DFT results

bare, unpassivated (110) InP, surface In atom (bonded to 3 P, and to C of the adsorbate; level with the adsorbate-free surface's top heavy atom) beside the adsorbed product of the step AlMe3 → AlMe2* + Me*, surface coverage 0.68 nm⁻²
functional: r²SCAN on r²SCAN+rVV10 geometries
remark: the product may have lower forms
Bader atomic charge q(In) in the electronic ground state: 1.03 e
Bader charge on In in the core-hole state, including the charge of the hole: 1.20 e

bare (111) slab of bixbyite-phase In2O3, surface In atom (bonded to 5 O, and to O of the adsorbate; 0.9 Å below the adsorbate-free surface's top heavy atom) beside intact adsorbed iPrOH, surface coverage 0.56 nm⁻²
functional: r²SCAN on r²SCAN+rVV10 geometries
Bader atomic charge q(In) in the electronic ground state: 1.92 e
Bader charge on In in the core-hole state, including the charge of the hole: 2.35 e